DFT results

We ran DFT-r2SCAN on ZnInRhO4 (Imma) (remark: without LO-TO splitting) and found that its top optical phonon is 622 cm⁻¹.
We ran r2SCAN+rVV10 on Ge2SeS (R3m) (remark: without LO-TO splitting) and found that its top optical phonon is 350 cm⁻¹.